First-principles data

When hexagonal Mn5Ge3 (#193) (at T = 600 K) is calculated with DFT (r2SCAN), the frequency below which phonons contribute 50% of κ_L is 86 1/cm and the frequency below which phonons contribute 90% of κ_L is 231 1/cm.

We ran r²SCAN+rVV10 on rhombohedral PtSe2 (#166) (at T = 600 K) and found that its frequency below which phonons contribute 50% of κ_L is 62 1/cm and its frequency below which phonons contribute 90% of κ_L is 114 1/cm.

When orthorhombic Sr2BiGaS5 (#36) (at T = 600 K) is calculated with r²SCAN+rVV10, the frequency below which phonons contribute 50% of κ_L is 37 1/cm and the frequency below which phonons contribute 90% of κ_L is 127 1/cm.

When monoclinic Gd2SCl4 (#15) (at T = 300 K) is calculated with DFT (r2SCAN), the frequency below which phonons contribute 50% of κ_L is 36 1/cm and the frequency below which phonons contribute 90% of κ_L is 120 1/cm.

We ran DFT (r2SCAN) on xenotime-type LuPO4 (at T = 300 K) and found that its frequency below which phonons contribute 50% of κ_L is 70 1/cm and its frequency below which phonons contribute 90% of κ_L is 160 1/cm.

When rhombohedral Sr3Cr(BO3)3 (#148) (at T = 300 K) is calculated with r²SCAN+U, the frequency below which phonons contribute 50% of κ_L is 60 1/cm and the frequency below which phonons contribute 90% of κ_L is 152 1/cm.

We ran DFT (r2SCAN) on orthorhombic FeB2 (#62) (at T = 300 K) and found that its frequency below which phonons contribute 50% of κ_L is 169 1/cm and its frequency below which phonons contribute 90% of κ_L is 305 1/cm.

We ran DFT (r2SCAN) on tetragonal Na2YbGeO4 (#121) (at T = 600 K) and found that its frequency below which phonons contribute 50% of κ_L is 51 1/cm and its frequency below which phonons contribute 90% of κ_L is 163 1/cm.

We ran r²SCAN+rVV10 on CsGdS2 (P63/mmc) (at 600 K) and found that its frequency below which phonons contribute 50% of κ_L is 50 1/cm and its frequency below which phonons contribute 90% of κ_L is 106 1/cm.

When orthorhombic Ba2YInS5 (#36) (at T = 600 K) is calculated with r²SCAN+rVV10, the frequency below which phonons contribute 50% of κ_L is 41 1/cm and the frequency below which phonons contribute 90% of κ_L is 112 1/cm.

We ran r²SCAN+rVV10 on monoclinic ordered Bi2Te2.5S0.5 (#8) (at T = 300 K) and found that its frequency below which phonons contribute 50% of κ_L is 20 1/cm and its frequency below which phonons contribute 90% of κ_L is 66 1/cm.

When orthorhombic LaAuOSe (#67) (at T = 300 K) is calculated with DFT (r2SCAN), the frequency below which phonons contribute 50% of κ_L is 62 1/cm and the frequency below which phonons contribute 90% of κ_L is 333 1/cm.